First-principles data

| Crystal | Theory | Result |
|---|---|---|
| Si₀.₀₉₃₇₅Ge₀.₉₀₆₂₅/Si₀.₀₉₃₇₅Ge₀.₈₄₃₇₅Sn₀.₀₆₂₅ heterojunction, strained to Si₀.₇₅Ge₀.₂₅ (001) | HSE06 with spin–orbit coupling | conduction-band offset (Si₀.₀₉₃₇₅Ge₀.₈₄₃₇₅Sn₀.₀₆₂₅ minus Si₀.₀₉₃₇₅Ge₀.₉₀₆₂₅) -0.0466 eV; valence-band offset (Si₀.₀₉₃₇₅Ge₀.₉₀₆₂₅ minus Si₀.₀₉₃₇₅Ge₀.₈₄₃₇₅Sn₀.₀₆₂₅) -0.133 eV; calculated band gap of Si₀.₀₉₃₇₅Ge₀.₉₀₆₂₅ 0.634 eV; calculated band gap of Si₀.₀₉₃₇₅Ge₀.₈₄₃₇₅Sn₀.₀₆₂₅ 0.454 eV |
| GaAs0.875Sb0.125/In0.4375Al0.5625P on GaAs(001) | HSE06 with spin–orbit coupling | conduction-band offset (In₀.₄₃₇₅Al₀.₅₆₂₅P minus GaAs₀.₈₇₅Sb₀.₁₂₅) 0.102 eV; valence-band offset (GaAs₀.₈₇₅Sb₀.₁₂₅ minus In₀.₄₃₇₅Al₀.₅₆₂₅P) 1.02 eV; calculated band gap of GaAs₀.₈₇₅Sb₀.₁₂₅ 1.06 eV; calculated band gap of In₀.₄₃₇₅Al₀.₅₆₂₅P 2.18 eV |